Calculated properties

compound & case & method & remark & W 4f7/2 BE (vs. E_F, one-point calibration to experiment) [eV] & W 4f7/2 chemical shift referenced to the substrate's own W 4f7/2 line [eV] \\
\hline
bare W(110) & surface W atom (bonded to 10 W, and to Zn of the adsorbate; level with the adsorbate-free surface's top heavy atom; one of 3 alike) beside intact adsorbed ZnEt2, coverage 0.88 per nm² & PBEsol ΔSCF on r²SCAN+rVV10 geometries & its lab check passed, but had no case like this; at best metastable, as a reacted form is lower & 31.18 & -0.21 \\